Calculated properties

We ran PET-OMat-S (machine-learned potential) on V4Nb3 (I4/mmm) (remark: without LO-TO splitting) and found that its highest Γ-point phonon frequency is 227 cm⁻¹.
When Nb2RuN (P-6m2) is calculated with DFT (r2SCAN), the N(E) within ~0.2 eV of EF is 0.958 states/eV per atom, the ⟨vF⟩ is 2.843 10⁵ m/s, the direction-averaged Drude plasma frequency is 4.586 eV, the Drude plasma frequency for light polarized in the basal plane is 5.189 eV, the unscreened plasma frequency along c is 3.040 eV and the mean ρ0 × λ over crystal directions is 7.852 10⁻¹⁶ Ω m².